First-principles data

r²SCAN gives Ni₂Au₂In [P4/mbm] a resistivity times mean free path along worst axis of 17.3 ×10⁻¹⁶ Ω m².